At the r²SCAN level, an O atom (bonded to 2 In and 2 Zn; 3.53 Å from the defect) at an O vacancy (charge 0; the missing O was bonded to 2 In, 1 Ga and 1 Zn; nearest metals In at 2.0 Å, In at 2.1 Å, Ga at 2.4 Å, Zn at 2.4 Å and In at 3.2 Å) in amorphous InGaZnO4 (remark: not checked against measurements; a learned potential made the glass; with the core hole its sign may differ) shows an initial-state contribution to the O 1s binding energy shift from the average over O atoms in the defect-free film of 0.44 eV and a ΔE_B(O 1s, initial state) with respect to the same site in the defect-free cell of -0.16 eV.